{"formula": "triclinic P3 Si2 Sn1", "sg": "P1, No. 1", "xc": "HISS", "remark": "doubtful: it includes the strain energy of another functional's geometry", "mixing energy relative to SnP and SiP in the R3m structure [meV atom⁻¹]": 22.73}